{"formula": "Hf2SiAsTe2", "case": "neutral Si vacancy in a sheet, 54-atom cell", "xc": "TM", "remark": "doubtful", "work function [eV]": 4.45}
{"formula": "(100) tetragonal V7Sn surface", "sg": "I4/mmm, tetragonal", "case": "10.6 Å slab", "xc": "HSE06", "work function [eV]": 4.53}
{"formula": "(010) orthorhombic La3PAs2 surface", "sg": "Immm, orthorhombic", "case": "12.1 Å slab", "xc": "PBEsol", "work function [eV]": 3.71}
{"formula": "(110) tetragonal Zr2Al3 surface", "sg": "P4/m, tetragonal", "case": "18.7 Å slab", "xc": "PBEsol", "work function [eV]": 3.70}
{"formula": "(010) monoclinic Cd4SSe3 surface", "sg": "C2/m, monoclinic", "case": "5.9 Å slab", "xc": "LDA", "work function [eV]": 5.20}
{"formula": "MnCuGa", "case": "(11-20) slab, thickness ~8 Å, Li replacing the outermost Cu atoms", "xc": "r2SCAN", "work function [eV]": 3.91}
{"formula": "(100) orthorhombic Ti5Pd surface", "sg": "Cmmm, orthorhombic", "case": "8.7 Å slab", "xc": "PBEsol", "work function [eV]": 4.28}
{"formula": "(010) orthorhombic RhNi3Si2 surface", "sg": "Pmc21, orthorhombic", "case": "13.8 Å slab", "xc": "HSE06", "remark": "doubtful", "work function [eV]": 4.61}
{"formula": "monoclinic NbFe2Te3", "sg": "P21/m, monoclinic", "case": "2D slab, 2-layer", "xc": "rVV10", "work function [eV]": 4.55}
{"formula": "Ti5NbRu6", "sg": "Immm", "case": "(001) surface, 19.5 Å film", "xc": "r2SCAN+SOC", "work function [eV]": 4.51}
{"formula": "Co2Ni", "sg": "I41/amd", "case": "(001) surface, 10.3 Å film", "xc": "BEEF-vdW", "work function [eV]": 4.85}
{"formula": "YPd2Au8", "case": "(100) slab, thickness ≈ 7 Å, indices referred to the ordered cell, Ag substituted for the outermost Au", "xc": "r2SCAN", "work function [eV]": 4.51}
{"formula": "Co3AuSn2", "case": "(10-10) slab, ~11 Å thick, indexed on the ordered crystal's axes", "xc": "HSE06", "remark": "doubtful", "work function [eV]": 4.30}
{"formula": "(0001) trigonal ScAl2Si2 surface", "sg": "P-3m1, trigonal", "case": "6.2 Å slab", "xc": "LDA", "work function [eV]": 4.40}
{"formula": "Ag2GeS3", "sg": "Imm2", "case": "(010) surface, 11.6 Å film", "xc": "PBEsol", "work function [eV]": 5.12}
{"formula": "(11-20) rhombohedral SrCa2Zn2Ga2 surface", "sg": "R-3m, rhombohedral", "case": "4.5 Å slab", "xc": "PBEsol", "work function [eV]": 3.01}
{"formula": "Mg4PtCu", "sg": "I422", "case": "(100) surface, 6.4 Å film", "xc": "PBEsol", "work function [eV]": 3.23}
{"formula": "(11-20) trigonal HfTaNb surface", "sg": "P3m1, trigonal", "case": "11.7 Å slab", "xc": "HSE06", "work function [eV]": 4.60}
{"formula": "(11-20) hexagonal IrZnIn2 surface", "sg": "P63/mmc, hexagonal", "case": "11.1 Å slab", "xc": "PBEsol", "work function [eV]": 4.47}
{"formula": "(110) tetragonal TiTaIr2 surface", "sg": "P4/mmm, tetragonal", "case": "8.2 Å slab", "xc": "PBEsol", "work function [eV]": 4.60}
{"formula": "(10-10) trigonal V2W7 surface", "sg": "P-3m1, trigonal", "case": "7.6 Å slab", "xc": "PBEsol", "work function [eV]": 4.33}
{"formula": "(110) tetragonal Ti2TaZn surface", "sg": "P4/mmm, tetragonal", "case": "4.5 Å slab", "xc": "PBEsol", "work function [eV]": 4.29}
{"formula": "(100) tetragonal BaPdSn3 surface", "sg": "I4mm, tetragonal", "case": "4.9 Å slab", "xc": "r2SCAN", "work function [eV]": 3.83}
{"formula": "VCr", "sg": "Fd-3m", "case": "(111) surface, 6.6 Å film", "xc": "MS-B86bl", "work function [eV]": 4.11}